Calculated properties

Crystal; Case; Theory; Remark; Thermodynamic charge-state transition energy (+2/+1) measured from the valence band top of amorphous In2O3 [eV]
an O vacancy with 2 N in place of 2 O beside it near the interface of amorphous HfO2 on amorphous In2O3; 2.4 Å into the amorphous In2O3 from interface 1; r²SCAN; "one site in one model; a metastable level in HSE06; the glass itself may hold the carrier; a nearby site is lower; a lower state of another sort isn't counted; the same calculation in HSE06 missed its lab check"; 0.45